Calculated properties

compound  space group  functional  volume [Å³/atom]
Rb2LiLuF6  P63mc  DFT-HSE06  16.6